Compound	Space group	System	Theory	Remark	Result
PbSnZnS₃	I4mm, tetragonal	-	SevenNet-0 (machine-learned potential)	-	lowest optical phonon at the zone centre (negative if imaginary) -138.3 cm⁻¹
LaY₃Co₂In₂	Cm, monoclinic	-	DFT (PBEsol)	-	volume 23.6 Å³/atom
NpSO₅	-	two-dimensional (2D) nanosheet, +1.2% biaxial strain in its plane	PBEsol+U	-	net moment 0.14 μB/atom
PdCu₂Al	P4/mmm, tetragonal	-	DFT (PBEsol)	-	volume 12.8 Å³/atom
Hg₄AgAl₃	P4/mmm, tetragonal	-	vdW-DF3-opt1	-	density of states within about 0.2 eV of the Fermi level 0.359 states/eV per atom
α-KrF2	I4/mmm	at 4 GPa	rVV10	-	lowest optical phonon at the zone centre (negative if imaginary) 190.2 cm⁻¹
BaAg2AlTe4	I-42m	-	DFT-LDA	-	density of states within about 0.2 eV of the Fermi level 0.396 states/eV per atom
CaCuF₆	C2/m, monoclinic	-	DFT (PBEsol)	-	energy of formation -2.07 eV/atom
Ba₂PtCuSb₂	P6̄m2, hexagonal	-	MACE-MPA-0 (machine-learned potential)	-	elastic constant C44 25.37 GPa; Poisson's ratio (Hill average) 0.275; longitudinal speed of sound in a polycrystal 3.412 km/s; transverse speed of sound in a polycrystal 1.900 km/s; elastic Debye temperature 203.1 K
CoPdSi₄	R3̄m, rhombohedral	on the lattice of RuPdSi4	optB88-vdW	-	density of states within about 0.2 eV of the Fermi level 0.231 states/eV per atom
CoRuNi₂	Pmm2, orthorhombic	Pmm2 order	DFT (r2SCAN)	-	net moment 0.86 μB/atom
Al₂B₃N₃P₂	I4̄m2, tetragonal	-	DFT (PBEsol)	-	volume 9.8 Å³/atom
Cu2ZnZrS4	Pmn21	-	hybrid DFT (HSE06)	doubtful	mean electron mass 1.18 m_e
Zn2HfGeO6	R3	-	DFT-LDA	-	calculated smallest direct gap 2.622 eV
RbReO₄	I4₁/a, tetragonal	+3% biaxial strain in the (100) plane	hybrid DFT (HSE06)	-	calculated band gap 5.82 eV
CuF₃	C2/m, monoclinic	-	DFT (r2SCAN)	-	largest spin moment on one atom 1.153 μB